First-principles data

Task: estimate the r²SCAN result for CsCl-type FeSi (+2% biaxial strain in the (111) plane, other dimensions held) (remark: doubtful).
Answer: mean Fermi velocity ⟨vF⟩ 1.550 10⁵ m/s

Q: What does TPSS give for CdGa (P-6m2) (remark: doubtful)?
A: The mean Fermi velocity ⟨vF⟩ is 11.75 10⁵ m/s.

Q: What does rSCAN give for Ba2MgAu intermetallic (P3m1, no. 156) (remark: doubtful)?
A: The mean Fermi velocity ⟨vF⟩ is 2.462 10⁵ m/s.

Task: estimate the GGA-PBEsol result for Ba3La intermetallic (Pmm2, no. 25) (remark: doubtful).
Answer: mean Fermi velocity ⟨vF⟩ 1.999 10⁵ m/s

Task: estimate the r²SCAN result for Zr3Mg (Pmmm) (on the lattice of Zr3Zn) (remark: doubtful).
Answer: mean Fermi velocity ⟨vF⟩ 3.126 10⁵ m/s

Q: What does GGA-PBEsol give for CaPtLi2 intermetallic (P4/mmm, no. 123) (on the lattice of CaPtAu2) (remark: doubtful)?
A: The mean Fermi velocity ⟨vF⟩ is 5.195 10⁵ m/s.

Q: What does HSE give for Cu3Au-type TiPt3?
A: The mean Fermi velocity ⟨vF⟩ is 3.543 10⁵ m/s.

Q: What does rSCAN give for CdAg3 intermetallic (P-6m2, no. 187) (remark: doubtful)?
A: The mean Fermi velocity ⟨vF⟩ is 12.09 10⁵ m/s.

Task: estimate the LAK result for Ni2AuIn intermetallic (P4/mmm, no. 123) (on the lattice of Pd2AuIn) (remark: doubtful).
Answer: mean Fermi velocity ⟨vF⟩ 3.776 10⁵ m/s

Q: What does HSE12s give for SnCoGe (tin cobalt germanide) (F-43m, no. 216) (remark: doubtful)?
A: The mean Fermi velocity ⟨vF⟩ is 8.419 10⁵ m/s.

Task: estimate the SCAN result for ZrZnSb2 (zirconium zinc antimonide) (Amm2, no. 38) (on the lattice of ZrAlSb2) (remark: doubtful).
Answer: mean Fermi velocity ⟨vF⟩ 5.310 10⁵ m/s

Task: estimate the MS1 result for RuCuGa2 (P4/mmm) (remark: doubtful).
Answer: mean Fermi velocity ⟨vF⟩ 5.952 10⁵ m/s

Q: What does HSE give for LiGa2Ge (lithium gallium germanide) (P4/mmm, no. 123) (remark: doubtful)?
A: The mean Fermi velocity ⟨vF⟩ is 12.27 10⁵ m/s.

Q: What does HSE03 give for Sn2CuIn intermetallic (P4/mmm, no. 123) (on the lattice of Ag2CuIn) (remark: doubtful)?
A: The mean Fermi velocity ⟨vF⟩ is 10.72 10⁵ m/s.

Task: estimate the LAK result for SrAlLaIn intermetallic (P4mm, no. 99) (remark: doubtful).
Answer: mean Fermi velocity ⟨vF⟩ 4.903 10⁵ m/s

Q: What does WC give for MgCu2Zn intermetallic (P4/mmm, no. 123) (remark: doubtful)?
A: The mean Fermi velocity ⟨vF⟩ is 11.67 10⁵ m/s.

Q: What does r²SCAN give for Ir3Li intermetallic (P4/mmm, no. 123) (on the lattice of Ir3Zn)?
A: The mean Fermi velocity ⟨vF⟩ is 4.785 10⁵ m/s, the Drude plasma energy ħω_p averaged over directions is 6.385 eV, the bare in-plane plasma frequency ωp,ab is 6.892 eV, the ħω_p,c is 5.226 eV, the ρ × λ (directional average) is 7.182 10⁻¹⁶ Ω m² and the bulk resistivity × MFP, basal plane is 6.414 10⁻¹⁶ Ω m².

Task: estimate the WC result for Pd2FeAu intermetallic (P4/mmm, no. 123) (remark: doubtful).
Answer: mean Fermi velocity ⟨vF⟩ 4.641 10⁵ m/s

Task: estimate the HISS result for V2CuSi (P4/mmm) (remark: doubtful).
Answer: mean Fermi velocity ⟨vF⟩ 5.069 10⁵ m/s

Q: What does vdW-DF3-opt1 give for ZrIr2In intermetallic (P4/mmm, no. 123) (remark: doubtful)?
A: The mean Fermi velocity ⟨vF⟩ is 5.530 10⁵ m/s.

Q: What does SCAN give for NbPdGe (niobium palladium germanide) (P-6m2, no. 187) (remark: doubtful)?
A: The mean Fermi velocity ⟨vF⟩ is 3.372 10⁵ m/s.

Task: estimate the HSE12s result for CuSe (Pmmn) (remark: doubtful).
Answer: mean Fermi velocity ⟨vF⟩ 6.333 10⁵ m/s

Q: What does HSE give for Nb2VMn intermetallic (Fm-3m, no. 225)?
A: The mean Fermi velocity ⟨vF⟩ is 4.733 10⁵ m/s, the elastic stiffness constant C11 is 315.8 GPa, the elastic stiffness constant C12 is 163.2 GPa and the elastic stiffness constant C44 is -12.44 GPa.

Q: What does GGA-PBEsol give for α-IrV (-1.5% uniaxial strain along [100])?
A: The mean Fermi velocity ⟨vF⟩ is 2.727 10⁵ m/s, the E_strain is 2.604 meV atom⁻¹ and the σ (uniaxial, tension positive) is -4.412 GPa.